Relaxed structures from a DFT study of Ru at the coincidence interface of W(001) with TiN(001)

They can include metastable forms and reference structures, such as a clean host or a free molecule. Learned potentials proposed many of the starting structures, and made any amorphous part.

A periodic cell (N36RuTi36W70), relaxed in r2SCAN with the first 26 atoms held:
143
Lattice="6.3378 6.3378 0 -6.3378 6.3378 0 -0.3245 -0.1591 23.2528" pbc="T T T"
N -2.118 2.062 18.87
N -2.119 6.201 18.91
Ti 0.068 2.067 19.05
Ti -2.116 4.141 18.964
Ti 2.026 4.206 18.97
Ti -4.272 6.193 19.004
Ti 0.036 6.19 19.003
Ti 2.041 8.398 19.037
Ti 0.068 10.536 18.996
N -4.201 4.13 19.093
N -0.037 4.132 19.072
Ti 4.22 6.175 19.131
N -6.37 6.317 19.1
N 2.133 6.314 19.102
N -4.193 8.297 19.132
N -0.04 8.288 19.119
Ti -2.117 8.389 19.137
N -2.12 10.441 19.359
W -0.519 0.673 21.23
W -3.765 3.986 21.232
W -0.496 3.985 21.228
W 2.596 7.008 21.234
W -3.68 7.329 21.275
W -0.574 7.338 21.261
W 2.849 3.907 21.353
W -0.785 10.265 21.368
W -0.201 0.972 1.133
W -3.365 4.133 1.121
W -0.216 4.132 1.124
W -3.384 7.285 1.144
W -0.195 7.287 1.14
W 2.959 7.313 1.135
W 2.95 4.137 1.157
W -0.192 10.475 1.157
W 1.38 2.545 2.71
W -1.784 2.552 2.688
W -4.949 5.716 2.712
W -1.784 5.711 2.692
W 1.384 5.718 2.708
W 4.555 5.725 2.729
W -1.782 8.882 2.745
W 1.393 8.885 2.711
W -0.191 0.961 4.291
W -3.36 4.131 4.287
W -0.19 4.132 4.296
W 2.979 4.131 4.304
W -3.362 7.297 4.302
W -0.19 7.301 4.294
W 2.977 7.302 4.3
W -0.19 10.469 4.3
W -1.768 2.544 5.861
W 1.406 2.546 5.879
W -4.941 5.716 5.888
W -1.768 5.718 5.861
W 1.406 5.716 5.878
W 4.566 5.712 5.909
W -1.772 8.888 5.913
W 1.398 8.883 5.888
W -0.174 0.96 7.446
W -3.344 4.131 7.438
W -0.174 7.301 7.447
W -0.16 4.131 7.462
W 2.994 4.131 7.465
W -3.352 7.306 7.474
W 2.986 7.293 7.475
W -0.186 10.466 7.452
W -1.733 2.564 9.012
W -1.736 5.696 9.012
W 1.392 2.56 9.072
W -4.934 5.697 9.073
W 1.391 5.7 9.072
W 4.588 5.722 9.103
W -1.752 8.874 9.106
W 1.405 8.9 9.074
W -0.204 1.161 10.548
W -3.059 4.127 10.546
Ru 2.863 4.13 10.492
W -0.207 7.101 10.549
W -3.392 7.195 10.549
W 2.956 7.397 10.549
W -0.145 10.467 10.536
N -2.201 4.133 12.525
N -0.051 1.969 12.553
Ti -0.022 4.133 12.563
N 2.108 4.132 12.599
N -0.051 6.297 12.557
Ti -2.113 2.064 12.671
Ti -2.114 6.203 12.677
Ti 2.026 6.172 12.681
N -4.213 6.302 12.69
N 2.121 8.308 12.692
Ti -4.31 8.43 12.678
N -0.045 10.471 12.7
Ti -4.329 4.137 12.804
Ti -6.343 6.173 12.808
N 4.202 6.214 12.804
N -2.132 8.392 12.819
Ti 0 8.43 12.804
Ti -2.124 10.47 12.765
Ti -0.023 2.018 14.725
Ti -2.143 4.133 14.712
N -0.024 4.134 14.683
Ti -0.025 6.249 14.736
N -2.125 2.032 14.777
N -4.242 4.134 14.824
Ti 2.092 4.133 14.844
N -2.125 6.235 14.782
N 2.082 6.235 14.811
N -6.361 6.255 14.848
Ti -4.208 6.287 14.795
Ti 4.173 6.286 14.787
Ti -2.165 8.323 14.795
Ti 2.131 8.32 14.787
N -4.257 8.371 14.815
N -0.023 8.353 14.85
N -2.142 10.472 14.854
Ti -0.034 10.471 14.862
N 0 2.029 16.907
Ti -4.22 4.12 16.904
N -2.122 4.134 16.872
Ti -0.034 4.12 16.872
N 2.096 4.132 16.919
N -4.239 6.25 16.919
N -0.009 6.242 16.895
Ti -2.12 6.292 16.948
N 2.09 8.359 16.927
Ti -2.115 1.988 16.96
N 4.214 6.227 16.968
Ti -6.38 6.284 16.957
Ti 2.126 6.273 16.962
Ti -0.05 8.342 16.973
Ti -4.208 8.356 16.983
N -2.126 8.377 16.981
Ti -2.129 10.462 17.006
N -0.017 10.47 16.951
W -2.121 2.383 22.724
W -2.119 5.563 22.727
W 1.029 2.394 22.768
W 1.036 5.55 22.753
W -5.279 5.552 22.757
W 4.211 5.588 22.844
W 1.063 8.733 22.769
W -2.123 8.703 22.906

A periodic cell (N36RuTi36W70), relaxed in r2SCAN with the first 26 atoms held:
143
Lattice="6.3378 6.3378 0 -6.3378 6.3378 0 -0.3245 -0.1591 23.2528" pbc="T T T"
N -2.118 2.062 18.87
N -2.119 6.201 18.91
Ti 0.068 2.067 19.05
Ti -2.116 4.141 18.964
Ti 2.026 4.206 18.97
Ti -4.272 6.193 19.004
Ti 0.036 6.19 19.003
Ti 2.041 8.398 19.037
Ti 0.068 10.536 18.996
N -4.201 4.13 19.093
N -0.037 4.132 19.072
Ti 4.22 6.175 19.131
N -6.37 6.317 19.1
N 2.133 6.314 19.102
N -4.193 8.297 19.132
N -0.04 8.288 19.119
Ti -2.117 8.389 19.137
N -2.12 10.441 19.359
W -0.519 0.673 21.23
W -3.765 3.986 21.232
W -0.496 3.985 21.228
W 2.596 7.008 21.234
W -3.68 7.329 21.275
W -0.574 7.338 21.261
W 2.849 3.907 21.353
W -0.785 10.265 21.368
W -0.218 0.973 1.131
W -3.381 4.134 1.121
W -0.232 4.133 1.122
W -3.4 7.285 1.143
W -0.211 7.288 1.138
W 2.942 7.314 1.133
W 2.934 4.138 1.155
W -0.209 10.475 1.157
W 1.357 2.546 2.707
W -1.806 2.552 2.682
W -4.972 5.717 2.708
W -1.806 5.711 2.686
W 1.361 5.718 2.702
W 4.531 5.726 2.724
W -1.807 8.882 2.74
W 1.369 8.886 2.707
W -0.221 0.964 4.288
W -3.392 4.132 4.285
W -0.22 4.135 4.292
W 2.948 4.132 4.297
W -3.393 7.3 4.306
W -0.22 7.304 4.291
W 2.946 7.305 4.296
W -0.22 10.47 4.297
W -1.8 2.547 5.856
W 1.368 2.547 5.876
W -4.979 5.719 5.887
W -1.801 5.717 5.852
W 1.368 5.717 5.871
W 4.531 5.717 5.895
W -1.811 8.888 5.907
W 1.361 8.884 5.886
W -0.233 0.951 7.428
W -3.385 4.131 7.439
W 2.96 4.148 7.437
W -0.216 7.301 7.445
W -0.228 10.466 7.444
W -0.204 4.135 7.45
W -3.406 7.306 7.475
W 2.945 7.305 7.472
W -1.759 2.563 8.997
Ru 1.331 2.583 9.009
W -1.782 5.697 8.987
W -4.987 5.704 9.066
W 1.358 5.696 9.059
W 4.53 5.722 9.103
W -1.83 8.865 9.092
W 1.353 8.904 9.074
W -0.201 1.184 10.526
W -3.068 4.126 10.542
W 2.82 4.077 10.52
W -0.273 7.099 10.548
W -0.228 10.475 10.537
W -3.424 7.128 10.567
W 2.925 7.423 10.558
N -0.031 1.976 12.54
N -2.184 4.132 12.523
Ti -0.029 4.134 12.597
N 2.138 4.123 12.583
N -0.044 6.295 12.558
Ti -2.095 2.058 12.662
Ti -2.097 6.207 12.681
Ti 2.03 6.18 12.685
N -4.192 6.314 12.682
N 2.144 8.294 12.674
Ti -4.294 8.411 12.706
N -0.023 10.474 12.693
Ti -4.314 4.141 12.787
Ti -6.329 6.183 12.781
N 4.23 6.213 12.828
Ti 0.021 8.426 12.791
Ti -2.078 10.479 12.796
N -2.099 8.395 12.851
Ti -0.014 2.014 14.73
Ti -2.134 4.13 14.715
N -0.014 4.133 14.692
Ti -0.016 6.25 14.743
N -2.115 2.033 14.777
N -4.232 4.134 14.816
Ti 2.11 4.134 14.799
N -2.117 6.235 14.789
N 2.092 6.239 14.816
N -6.347 6.257 14.846
Ti -4.195 6.28 14.795
Ti 4.183 6.287 14.789
Ti -2.15 8.327 14.803
Ti 2.144 8.324 14.778
N -4.244 8.368 14.826
N -0.007 8.354 14.85
N -2.127 10.473 14.879
Ti -0.022 10.475 14.86
N 0.005 2.028 16.907
Ti -4.217 4.12 16.905
N -2.116 4.134 16.873
Ti -0.024 4.121 16.866
N 2.103 4.134 16.915
N -0.005 6.243 16.896
N -4.232 6.251 16.916
N 2.096 8.358 16.923
N -0.01 10.471 16.95
Ti -2.11 1.987 16.962
N 4.22 6.229 16.97
Ti -6.374 6.283 16.963
Ti -2.114 6.293 16.952
Ti 2.129 6.271 16.964
Ti -0.042 8.346 16.977
Ti -4.205 8.361 16.985
N -2.119 8.377 16.986
Ti -2.125 10.462 17.022
W -2.13 2.383 22.721
W -2.129 5.563 22.725
W 1.027 5.551 22.749
W 1.02 2.393 22.766
W -5.288 5.55 22.754
W 4.203 5.589 22.841
W 1.055 8.733 22.766
W -2.132 8.703 22.903

A slab (N36RuTi36W70), relaxed in r2SCAN with the first 26 atoms held:
143
Lattice="6.3378 6.3378 0 -6.3378 6.3378 0 0 0 34.14" pbc="T T F"
N 4.22 8.4 12.74
Ti -2.116 4.141 12.835
Ti 2.026 4.206 12.84
N -2.119 6.201 12.781
Ti 0.068 2.067 12.921
N -0.037 4.132 12.942
Ti -4.272 6.193 12.874
Ti 0.036 6.19 12.873
Ti 2.041 8.398 12.907
Ti 0.068 10.536 12.866
Ti 4.22 6.175 13.001
N 2.133 6.314 12.973
N 6.306 6.317 12.971
N -4.193 8.297 13.003
N -0.04 8.288 12.989
Ti -2.117 8.389 13.007
N 2.137 10.468 12.963
N -2.12 10.441 13.229
W -0.519 0.673 15.1
W -3.765 3.986 15.102
W -0.496 3.985 15.098
W 2.596 7.008 15.104
W -3.68 7.329 15.145
W -0.574 7.338 15.132
W 2.849 3.907 15.223
W -0.785 10.265 15.238
N -0.006 2.02 6.499
N -2.118 4.131 6.495
N 2.115 4.129 6.529
N -4.228 6.248 6.506
N -0.008 6.249 6.504
N 4.22 6.245 6.501
N -2.118 8.357 6.508
N 2.109 8.358 6.502
N -0.013 10.468 6.53
Ti 4.22 8.357 6.644
Ti -0.006 4.131 6.667
Ti -2.118 6.246 6.652
Ti 2.111 6.245 6.678
Ti -4.227 8.356 6.68
Ti -0.009 8.357 6.681
Ti -2.117 10.47 6.691
Ti 2.108 10.469 6.669
Ti -0.009 12.583 6.679
N -2.118 6.246 8.644
N 4.22 8.356 8.639
Ti 0.002 2.018 8.665
Ti -2.118 4.135 8.656
N -0.006 4.13 8.655
Ti 2.105 4.137 8.712
Ti -4.238 6.242 8.677
Ti 0.003 6.242 8.675
N 2.113 6.248 8.68
Ti 4.22 6.242 8.659
N -4.227 8.359 8.685
Ti -2.118 8.358 8.667
N -0.009 8.36 8.685
Ti 2.101 8.357 8.668
N -2.118 10.47 8.699
Ti -0.002 10.474 8.714
N 2.107 10.469 8.659
N -0.01 12.585 8.683
Ti -0.018 4.121 10.746
N 0.006 2.024 10.804
N -2.119 4.133 10.767
N 2.114 4.133 10.808
N -4.233 6.245 10.794
N -0.003 6.246 10.791
N 4.22 6.23 10.835
Ti -2.118 6.288 10.802
Ti 2.136 6.277 10.796
Ti -4.197 8.348 10.82
Ti -0.041 8.347 10.817
Ti 4.224 8.325 10.817
N -2.118 8.374 10.848
N 2.097 8.361 10.803
Ti -2.116 10.46 10.843
N -0.012 10.47 10.82
Ti 2.116 10.46 10.755
Ti -0.034 12.614 10.8
W -2.13 2.386 16.594
W 1.02 2.396 16.638
W -5.286 5.553 16.623
W -2.128 5.565 16.601
W 1.024 5.552 16.62
W 1.055 8.735 16.639
W 4.203 5.591 16.712
W -2.13 8.706 16.779
W -3.705 3.977 18.246
W -0.556 3.976 18.247
W -0.541 0.817 18.256
W 2.608 3.981 18.277
W -3.723 7.128 18.266
W -0.535 7.13 18.261
W 2.618 7.155 18.261
W -0.532 10.319 18.283
W -2.13 2.394 19.812
W 1.032 2.389 19.832
W -5.296 5.56 19.83
W -2.131 5.553 19.822
W 1.038 5.56 19.833
W 4.209 5.569 19.847
W 1.046 8.73 19.834
W -2.129 8.728 19.866
W -0.546 0.809 21.412
W -3.714 3.974 21.411
W -0.545 3.976 21.421
W 2.624 3.975 21.416
W -3.712 7.144 21.419
W -0.543 7.141 21.415
W 2.624 7.146 21.424
W -0.543 10.315 21.422
W -2.128 2.393 22.988
W 1.037 2.394 23
W -5.295 5.562 22.995
W -2.121 5.555 23.007
W 1.032 5.555 23.01
W 4.205 5.561 23.001
W -2.126 8.723 23.02
W 1.037 8.721 23.006
W -0.547 0.822 24.566
W -3.703 3.974 24.565
W -0.537 3.986 24.619
W 2.608 3.964 24.555
W -0.551 7.118 24.569
W 2.613 7.141 24.596
W -3.69 7.155 24.576
W -0.542 10.31 24.57
W -5.271 5.591 26.144
W -2.115 2.407 26.152
W 1.058 2.385 26.2
W -2.143 5.55 26.216
W 1.053 5.528 26.226
W 4.185 5.535 26.155
W -2.137 8.743 26.218
W 1.014 8.718 26.174
Ru -0.543 7.102 27.461
W 2.651 3.939 27.562
W 5.652 6.969 27.616
W -3.7 7.167 27.577
W 2.773 7.306 27.613
W 2.452 10.175 27.604
W -0.394 10.523 27.618

A slab (N36RuTi36W71), relaxed in r2SCAN with the first 26 atoms held:
144
Lattice="6.3378 6.3378 0 -6.3378 6.3378 0 0 0 34.14" pbc="T T F"
N 4.22 8.4 12.74
Ti -2.116 4.141 12.835
Ti 2.026 4.206 12.84
N -2.119 6.201 12.781
Ti 0.068 2.067 12.921
N -0.037 4.132 12.942
Ti -4.272 6.193 12.874
Ti 0.036 6.19 12.873
Ti 2.041 8.398 12.907
Ti 0.068 10.536 12.866
Ti 4.22 6.175 13.001
N 2.133 6.314 12.973
N 6.306 6.317 12.971
N -4.193 8.297 13.003
N -0.04 8.288 12.989
Ti -2.117 8.389 13.007
N 2.137 10.468 12.963
N -2.12 10.441 13.229
W -0.519 0.673 15.1
W -3.765 3.986 15.102
W -0.496 3.985 15.098
W 2.596 7.008 15.104
W -3.68 7.329 15.145
W -0.574 7.338 15.132
W 2.849 3.907 15.223
W -0.785 10.265 15.238
N -0.006 2.019 6.5
N -2.118 4.13 6.495
N 2.115 4.128 6.529
N -4.228 6.247 6.506
N -0.008 6.248 6.504
N 4.22 6.244 6.501
N -2.118 8.356 6.508
N 2.109 8.357 6.502
N -0.013 10.467 6.529
Ti 4.22 8.356 6.645
Ti -0.005 4.13 6.667
Ti -2.119 6.245 6.653
Ti 2.112 6.244 6.678
Ti -4.227 8.355 6.68
Ti -0.009 8.356 6.681
Ti -2.117 10.469 6.69
Ti 2.108 10.469 6.669
Ti -0.009 12.582 6.679
N -2.118 6.246 8.645
N 4.22 8.355 8.639
Ti 0.002 2.018 8.665
Ti -2.118 4.134 8.657
N -0.006 4.129 8.655
Ti 2.105 4.136 8.713
Ti -4.238 6.241 8.677
Ti 0.003 6.241 8.675
N 2.113 6.247 8.68
Ti 4.22 6.242 8.66
N -4.227 8.359 8.685
Ti -2.118 8.358 8.667
N -0.009 8.359 8.684
Ti 2.101 8.357 8.668
N -2.117 10.47 8.699
Ti -0.002 10.473 8.713
N 2.108 10.468 8.659
N -0.01 12.584 8.683
Ti -0.018 4.121 10.746
N 0.006 2.024 10.804
N -2.119 4.133 10.767
N 2.114 4.132 10.808
N -4.233 6.245 10.794
N -0.003 6.246 10.791
N 4.22 6.23 10.835
Ti -2.118 6.288 10.802
Ti 2.136 6.277 10.796
Ti -4.198 8.348 10.82
Ti -0.041 8.347 10.816
Ti 4.224 8.325 10.817
N -2.118 8.374 10.847
N 2.097 8.361 10.803
Ti -2.116 10.46 10.844
N -0.012 10.47 10.819
Ti 2.116 10.46 10.755
Ti -0.033 12.614 10.8
W -2.131 2.386 16.594
W 1.019 2.396 16.637
W -5.287 5.553 16.623
W -2.129 5.565 16.6
W 1.024 5.553 16.62
W 1.055 8.736 16.638
W 4.203 5.591 16.712
W -2.131 8.705 16.777
W -3.706 3.977 18.248
W -0.558 3.977 18.244
W -0.544 0.818 18.258
W 2.606 3.981 18.279
W -3.725 7.13 18.265
W -0.537 7.13 18.263
W 2.616 7.155 18.257
W -0.534 10.32 18.282
W -2.132 2.397 19.814
W 1.03 2.391 19.832
W -5.298 5.561 19.831
W -2.132 5.555 19.82
W 1.035 5.562 19.832
W 4.206 5.569 19.848
W 1.043 8.73 19.832
W -2.131 8.729 19.863
W -0.549 0.809 21.418
W -3.717 3.976 21.416
W -0.549 3.977 21.414
W 2.621 3.977 21.422
W -3.716 7.147 21.416
W -0.547 7.145 21.417
W 2.622 7.148 21.418
W -0.545 10.317 21.425
W -2.131 2.394 23.003
W 1.036 2.394 23.008
W -5.3 5.562 23.002
W -2.131 5.56 23.005
W 1.036 5.561 23.01
W 4.205 5.562 23.01
W -2.13 8.732 23.013
W 1.037 8.73 23.004
W -0.554 0.807 24.584
W -3.718 3.972 24.584
W -0.541 3.985 24.574
W 2.608 3.971 24.572
W -0.554 7.132 24.571
W 2.624 7.149 24.582
W -3.7 7.161 24.565
W -0.539 10.324 24.584
W -2.111 2.414 26.17
W 1.039 2.368 26.192
W 4.179 5.53 26.192
W -5.272 5.592 26.175
W -2.156 5.565 26.191
W 1.052 5.578 26.206
W 1.006 8.704 26.187
W -2.111 8.753 26.193
Ru -0.506 4.019 27.516
W 2.476 3.889 27.609
W -0.636 7.008 27.607
W 5.626 6.995 27.643
W -3.57 7.29 27.613
W 2.803 7.331 27.639
W 2.469 10.153 27.642
W -0.344 10.51 27.66

A slab (N36RuTi36W70), relaxed in r2SCAN with the first 26 atoms held:
143
Lattice="6.3378 6.3378 0 -6.3378 6.3378 0 0 0 34.14" pbc="T T F"
N 4.22 8.4 12.74
Ti -2.116 4.141 12.835
Ti 2.026 4.206 12.84
N -2.119 6.201 12.781
Ti 0.068 2.067 12.921
N -0.037 4.132 12.942
Ti -4.272 6.193 12.874
Ti 0.036 6.19 12.873
Ti 2.041 8.398 12.907
Ti 0.068 10.536 12.866
Ti 4.22 6.175 13.001
N 2.133 6.314 12.973
N 6.306 6.317 12.971
N -4.193 8.297 13.003
N -0.04 8.288 12.989
Ti -2.117 8.389 13.007
N 2.137 10.468 12.963
N -2.12 10.441 13.229
W -0.519 0.673 15.1
W -3.765 3.986 15.102
W -0.496 3.985 15.098
W 2.596 7.008 15.104
W -3.68 7.329 15.145
W -0.574 7.338 15.132
W 2.849 3.907 15.223
W -0.785 10.265 15.238
N -0.006 2.019 6.5
N -2.118 4.13 6.495
N 2.115 4.128 6.529
N -4.228 6.247 6.506
N -0.008 6.248 6.504
N 4.22 6.243 6.501
N -2.118 8.356 6.508
N 2.109 8.356 6.502
N -0.012 10.466 6.53
Ti 4.22 8.357 6.645
Ti -0.005 4.13 6.667
Ti -2.119 6.245 6.653
Ti 2.112 6.245 6.678
Ti -4.228 8.355 6.68
Ti -0.008 8.357 6.681
Ti -2.118 10.469 6.691
Ti 2.108 10.47 6.669
Ti -0.01 12.582 6.679
N -2.118 6.246 8.645
N 4.22 8.356 8.639
Ti 0.002 2.017 8.665
Ti -2.118 4.134 8.656
N -0.006 4.13 8.655
Ti 2.105 4.136 8.713
Ti -4.238 6.241 8.677
Ti 0.003 6.241 8.674
N 2.113 6.247 8.68
Ti 4.22 6.242 8.66
N -4.227 8.359 8.685
Ti -2.118 8.358 8.667
N -0.009 8.359 8.684
Ti 2.1 8.357 8.668
N -2.117 10.47 8.699
Ti -0.002 10.474 8.714
N 2.108 10.468 8.659
N -0.01 12.584 8.683
Ti -0.018 4.121 10.747
N 0.006 2.023 10.804
N -2.119 4.133 10.767
N 2.114 4.132 10.808
N -4.233 6.245 10.794
N -0.003 6.246 10.791
N 4.22 6.23 10.835
Ti -2.118 6.289 10.802
Ti 2.136 6.277 10.796
Ti -4.198 8.348 10.82
Ti -0.041 8.347 10.816
Ti 4.224 8.325 10.817
N -2.118 8.374 10.848
N 2.097 8.361 10.803
Ti -2.116 10.46 10.844
N -0.012 10.47 10.82
Ti 2.116 10.46 10.755
Ti -0.034 12.614 10.801
W -2.131 2.386 16.594
W 1.019 2.395 16.638
W -5.287 5.553 16.625
W -2.129 5.565 16.601
W 1.024 5.552 16.62
W 1.055 8.735 16.639
W 4.203 5.591 16.713
W -2.13 8.706 16.779
W -3.706 3.977 18.246
W -0.557 3.977 18.246
W -0.542 0.817 18.256
W 2.607 3.981 18.278
W -3.725 7.128 18.268
W -0.537 7.13 18.262
W 2.617 7.155 18.261
W -0.533 10.319 18.282
W -2.132 2.396 19.813
W 1.031 2.39 19.833
W -5.297 5.56 19.833
W -2.131 5.554 19.82
W 1.035 5.561 19.833
W 4.207 5.568 19.849
W 1.044 8.729 19.834
W -2.131 8.727 19.866
W -0.547 0.81 21.412
W -3.714 3.976 21.41
W -0.546 3.977 21.42
W 2.622 3.975 21.419
W -3.717 7.143 21.421
W -0.546 7.143 21.414
W 2.623 7.147 21.42
W -0.546 10.314 21.421
W -2.127 2.395 22.992
W 1.035 2.395 23.003
W -5.299 5.561 23.006
W -2.127 5.557 23
W 1.033 5.556 23.006
W 4.203 5.56 23.012
W -2.132 8.728 23.02
W 1.039 8.726 23.007
W -0.544 0.812 24.564
W -3.711 3.978 24.564
W -0.538 3.982 24.613
W 2.607 3.971 24.561
W -3.709 7.149 24.58
W -0.55 7.128 24.559
W 2.624 7.146 24.584
W -0.549 10.311 24.56
W -2.114 2.41 26.155
W 1.042 2.39 26.203
W -5.283 5.578 26.182
W -2.13 5.562 26.199
W 1.039 5.561 26.213
W 4.178 5.553 26.18
W -2.135 8.727 26.198
W 1.03 8.7 26.176
Ru -0.499 10.357 27.486
W -0.623 0.679 27.583
W -3.858 3.902 27.587
W 2.635 3.966 27.568
W -3.687 7.148 27.577
W -0.56 7.163 27.566
W 2.777 7.301 27.614

A slab (N36RuTi36W70), relaxed in r2SCAN with the first 26 atoms held:
143
Lattice="6.3378 6.3378 0 -6.3378 6.3378 0 0 0 34.14" pbc="T T F"
N 4.22 8.4 12.74
Ti -2.116 4.141 12.835
Ti 2.026 4.206 12.84
N -2.119 6.201 12.781
Ti 0.068 2.067 12.921
N -0.037 4.132 12.942
Ti -4.272 6.193 12.874
Ti 0.036 6.19 12.873
Ti 2.041 8.398 12.907
Ti 0.068 10.536 12.866
Ti 4.22 6.175 13.001
N 2.133 6.314 12.973
N 6.306 6.317 12.971
N -4.193 8.297 13.003
N -0.04 8.288 12.989
Ti -2.117 8.389 13.007
N 2.137 10.468 12.963
N -2.12 10.441 13.229
W -0.519 0.673 15.1
W -3.765 3.986 15.102
W -0.496 3.985 15.098
W 2.596 7.008 15.104
W -3.68 7.329 15.145
W -0.574 7.338 15.132
W 2.849 3.907 15.223
W -0.785 10.265 15.238
N -0.006 2.018 6.5
N -2.119 4.129 6.495
N 2.115 4.128 6.529
N -4.228 6.247 6.506
N -0.009 6.248 6.505
N 4.22 6.243 6.501
N -2.118 8.356 6.508
N 2.108 8.356 6.502
N -0.013 10.466 6.53
Ti 4.219 8.356 6.645
Ti -0.006 4.129 6.668
Ti -2.119 6.244 6.653
Ti 2.111 6.244 6.678
Ti -4.227 8.355 6.68
Ti -0.009 8.355 6.681
Ti -2.118 10.469 6.691
Ti 2.108 10.468 6.669
Ti -0.009 12.582 6.679
N -2.118 6.245 8.645
N 4.22 8.355 8.639
Ti 0.002 2.017 8.666
Ti -2.119 4.133 8.657
N -0.006 4.129 8.655
Ti 2.105 4.136 8.713
Ti -4.238 6.241 8.677
Ti 0.003 6.241 8.675
N 2.112 6.247 8.68
Ti 4.22 6.241 8.66
N -4.227 8.358 8.685
Ti -2.118 8.358 8.668
N -0.009 8.359 8.685
Ti 2.1 8.356 8.668
N -2.118 10.469 8.699
Ti -0.002 10.473 8.714
N 2.107 10.468 8.659
N -0.01 12.584 8.683
Ti -0.018 4.121 10.746
N 0.006 2.023 10.805
N -2.119 4.132 10.767
N 2.114 4.132 10.808
N -4.233 6.245 10.794
N -0.003 6.245 10.791
N 4.22 6.23 10.835
Ti -2.118 6.288 10.802
Ti 2.136 6.276 10.796
Ti -4.198 8.347 10.82
Ti -0.041 8.346 10.816
Ti 4.224 8.324 10.817
N -2.118 8.373 10.848
N 2.097 8.361 10.803
Ti -2.116 10.46 10.843
N -0.012 10.47 10.82
Ti 2.116 10.46 10.756
Ti -0.034 12.614 10.8
W -2.132 2.387 16.597
W 1.018 2.396 16.636
W -5.287 5.554 16.625
W -2.129 5.565 16.602
W 1.023 5.553 16.621
W 1.055 8.736 16.64
W 4.203 5.592 16.712
W -2.131 8.706 16.778
W -3.706 3.978 18.245
W -0.558 3.978 18.247
W -0.543 0.818 18.257
W 2.606 3.982 18.279
W -3.724 7.13 18.27
W -0.537 7.131 18.261
W 2.616 7.156 18.258
W -0.533 10.32 18.284
W -2.131 2.396 19.817
W 1.031 2.392 19.83
W -5.298 5.562 19.834
W -2.132 5.558 19.823
W 1.035 5.562 19.832
W 4.206 5.569 19.847
W 1.043 8.731 19.836
W -2.132 8.73 19.863
W -0.545 0.81 21.413
W -3.713 3.978 21.412
W -0.548 3.979 21.422
W 2.621 3.977 21.421
W -3.716 7.144 21.428
W -0.544 7.146 21.411
W 2.622 7.151 21.418
W -0.547 10.318 21.423
W -2.125 2.402 23.007
W 1.036 2.394 22.992
W -5.293 5.559 23.008
W -2.126 5.554 23.01
W 1.034 5.56 23.001
W 4.203 5.566 23
W -2.131 8.727 23.006
W 1.044 8.734 23.01
W -0.546 0.82 24.567
W -3.689 3.969 24.569
W -0.558 3.987 24.621
W 2.609 3.976 24.567
W -3.71 7.134 24.597
W -0.534 7.13 24.555
W 2.611 7.169 24.578
W -0.544 10.317 24.571
W 4.176 5.59 26.149
W -2.117 2.382 26.214
W 1.026 2.407 26.155
W -5.285 5.537 26.175
W -2.101 5.578 26.227
W 1.043 5.578 26.204
W -2.105 8.707 26.157
W 1.023 8.725 26.215
Ru -3.672 3.974 27.463
W -0.403 0.638 27.604
W 2.802 3.835 27.62
W -0.509 7.175 27.564
W 2.598 7.163 27.573
W -3.877 7.297 27.619
W -0.753 10.464 27.62
